DFT results

| crystal | space group | case | method | result |
|---|---|---|---|---|
| BaZn<sub>3</sub>Al<sub>4</sub> | P4/mmm, No. 123 | - | OFR2 | density of states within about 0.4 eV of the Fermi energy 0.339 states/eV per atom |
| Fe<sub>3</sub>Co<sub>3</sub>NiPt | C2/m, No. 12 | - | GGA-PBEsol | density of states within about 0.4 eV of the Fermi energy 1.064 states/eV per atom; degree of spin polarisation around E<sub>F</sub> -34.65 %; Hill shear modulus 105.5 GPa; Young's modulus (Voigt–Reuss–Hill average) 272.7 GPa; ω<sub>max</sub>(Γ) of the simulation cell 313.6 cm⁻¹; highest spin moment of any atom 2.666 Bohr magnetons |
| ScTi<sub>2</sub>Ir<sub>9</sub> | P4/mmm, No. 123 | Ag<sub>Ir</sub> defect (site 1 of 4), doped with 11.1% silver | WC | density of states within about 0.4 eV of the Fermi energy 0.788 states/eV per atom |
| Ba<sub>2</sub>Pt<sub>8</sub>As | Cm, No. 8 | Vac<sub>Pt</sub><sup>0</sup> defect (next to 1 As and 7 Pt), 33 atoms per supercell | GGA-PBEsol | density of states within about 0.4 eV of the Fermi energy 0.560 states/eV per atom |
| LaIrCu | C2/m | neutral H interstitial, 36-atom cell | BLYP | density of states within about 0.4 eV of the Fermi energy 0.522 states/eV per atom |
| Hf<sub>3</sub>ZrC<sub>4</sub> | P4/mmm, No. 123 | Vac<sub>Zr</sub><sup>0</sup> defect, 32 atoms per supercell | r2SCAN+SOC | density of states within about 0.4 eV of the Fermi energy 0.224 states/eV per atom |
| SrLaPt<sub>2</sub>P<sub>2</sub> | P6<sub>3</sub>/mmc, No. 194 | Pt<sub>i</sub><sup>0</sup> defect, 48 atoms per supercell | HSE06 hybrid DFT | density of states within about 0.4 eV of the Fermi energy 0.219 states/eV per atom |
| Ta<sub>2</sub>Nb<sub>4</sub>As<sub>3</sub>P<sub>3</sub> | P1, No. 1 | Zr<sub>Nb</sub> defect (site 3 of 4), 1 out of 16 | r2SCAN+SOC | density of states within about 0.4 eV of the Fermi energy 0.292 states/eV per atom |